Crystal, Space group, System, Functional, Remark, Result
MgCdZn4S6, "P3m1, no. 156", -, HLE17, -, hole conductivity effective mass (directional harmonic mean) 0.831 m₀
InGaSSe, -, "sheet, +1.5% biaxial strain in its plane", DFT-LDA, -, CBM depth below vacuum 4.1 eV
LiMnBi, "P4/nmm, no. 129", -, DFT (PBEsol), -, unit-cell parameter a 4.467 Å; c 6.746 Å; density 6.682 g/cm³; average nearest-neighbor distance 2.786 Å
Ag4Pb, "R-3m, no. 166", -, MACE-MPA-0 (machine-learned potential), without LO-TO splitting, highest optical phonon frequency at Γ 144 cm-1
Sn3Pb3C4Ge2, "Pmm2, no. 25", -, r2SCAN meta-GGA, -, longest Ge bond length in the first coordination shell 2.703 Å
RaSr2PdO5, "Immm, no. 71", +1.6% uniaxial strain parallel to [010], r2SCAN meta-GGA, -, unit-cell parameter a 3.981 Å; b lattice parameter 6.129 Å; c 11.67 Å; density 6.854 g/cm³; average nearest-neighbor distance 2.239 Å; shortest bond length from Ra to its first coordination sphere 2.993 Å
Pt3Ir2Co5, "P3m1, no. 156", +2.25% (0001) biaxial strain, optB88-vdW, -, DOS within ~0.2 eV of E_F 1.360 states/eV per atom; spin polarization ratio near the Fermi energy -19.00 %; max. atomic spin moment m_s 1.815 μ_B
Sr2Ca2AsBiO, I4mm, -, r2SCAN meta-GGA, -, calculated direct band gap 1.315 eV
VFeAs2, "Pmc21, no. 26", -, PBEsol+SOC, -, calculated band gap 0.0 eV
Cu2TlSe2, I4/mmm, -, DFT (PBEsol), -, DOS within ~0.2 eV of E_F 0.449 states/eV per atom
YAg7O12, "Im-3, no. 204", -, OFR2, -, DOS within ~0.4 eV of E_F 0.343 states/eV per atom
Mn3Fe2Ni, "I4/mmm, no. 139", -, SevenNet-l3i5 (machine-learned potential), -, elastic stiffness coefficient c44 103.2 GPa; Poisson's ratio (Hill) 0.265; longitudinal acoustic velocity (polycrystalline average) 4.828 km/s; polycrystalline shear wave velocity 2.730 km/s; θ_D from elastic constants 397.9 K
Ir3Ni4, Imm2, -, HSE06 hybrid DFT, -, magnetic moment 0.7 Bohr magnetons per atom
PtIr3Al4, "Im-3m, no. 229", -, HSE06 hybrid DFT, -, average volume per atom 14 Å³/atom
Na3CrH6, "C2/m, no. 12", -, HSE06 hybrid DFT, -, shortest bond length from Na to its first coordination sphere 2.193 Å; longest Na bond length in the first coordination shell 2.453 Å
Y4SiO8, "C2/m, no. 12", -, HSE06 hybrid DFT, -, calculated direct band gap 5.216 eV
RuPtAgAl, "F-43m, no. 216", -, DFT (PBEsol), -, average volume per atom 15 Å³/atom
C6H4ClNO2, P1, -, rVV10, without LO-TO splitting, highest optical phonon frequency at Γ 3136 cm-1
Ti4TaC5, I4/m, at 10 GPa, DFT (PBEsol), -, average volume per atom 10 Å³/atom
ReSnS2Se2, "P-3m1, no. 164", -, vdW-DF, -, DOS within ~0.2 eV of E_F 0.524 states/eV per atom; spin polarization ratio near the Fermi energy 58.52 %; max. atomic spin moment m_s 0.886 μ_B
Mo2Ag2CoAl3, "P4mm, no. 99", -, SCAN, -, DOS within ~0.2 eV of E_F 0.425 states/eV per atom; spin polarization ratio near the Fermi energy -7.18 %; max. atomic spin moment m_s 1.940 μ_B
VNi4Si5, P3m1, -, MACE-MPA-0 (machine-learned potential), -, elastic stiffness coefficient c44 61.73 GPa; Poisson's ratio (Hill) 0.352; longitudinal acoustic velocity (polycrystalline average) 6.485 km/s; polycrystalline shear wave velocity 3.100 km/s; θ_D from elastic constants 438.0 K
Sn2Ge2SSe3, "I4/mmm, no. 139", under 3 GPa, DFT-LDA, -, calculated band gap 0.0 eV
Ta3Cr2, "I4/mmm, no. 139", -, optB88-vdW, -, DOS within ~0.2 eV of E_F 1.132 states/eV per atom